First-principles data

HSE06 + SOC run on Ca₄Al₂Si₂O₁₁ (C2, monoclinic), conduction electrons finished: thermoelectric power (TEP) at 300 K with doping of 1e+18 per cubic centimetre = -394 uV/K, thermoelectric power (TEP) at 300 K with doping of 1e+19 per cubic centimetre = -205 uV/K, thermoelectric power (TEP) at 300 K with doping of 1e+20 per cubic centimetre = -65 uV/K